Simulation summary

Crystal	Symmetry	Functional	Result
orthorhombic GaIn3AsSb3	Pmm2	PET-MAD-S 1.6 (machine-learned potential)	volume per atom 31.7 Å³/atom
cubic Cu2Co	Fm-3m	RPBE	net spin moment 0.59 Bohr magnetons per atom